First-principles data

[DFT (PBEsol)] AlGaBSb₃ in #8 (remark: doubtful: the gap is so narrow that the bands may be crossed or inverted): calculated electronic band gap = 0.06 eV
[mTASK] Sn2ZrPbO6 in P4mm, at 7.5 GPa: calculated electronic band gap = 3.03 eV
[HSE06 hybrid DFT] SrTiN2O8 in C2/c, -1.2% biaxial strain in the (100) plane: calculated electronic band gap = 3.79 eV
[HSE06@PBE] Hf₃SrBa₂O₉ in #123, pressure: 1.5 GPa: calculated electronic band gap = 5.42 eV
[WC] BiInAg₄ in #216: calculated electronic band gap = 0.00 eV
[HSE06 hybrid DFT] HgCd3Se2Te2 in R3m: calculated electronic band gap = 0.61 eV
[DFT-LDA] Al₅Ga₃N₇As in #160: calculated electronic band gap = 0.00 eV
[HSE06+D3(BJ)] Hf₃SSeTe₄ in #156, (0001)-plane biaxial strain: +1.6%, cell clamped out of plane: calculated electronic band gap = 0.00 eV